| formula | space group | theory | lowest plasmon energy ħω_pl [eV] | spectral width of the indefinite-permittivity range [eV] |
|---|---|---|---|---|
| Ca₂Pd₃AuSi₄ | P4̄m2 | r2SCAN | 14.32 | 0.00 |
| Y2Ir3Al | R-3m | r2SCAN | 14.29 | 0.00 |
| Sc₂Ir₄GaAl | P4/mmm | r2SCAN | 16.51 | 0.00 |
| TaRuP | Pnma | r2SCAN | 22.46 | 0.00 |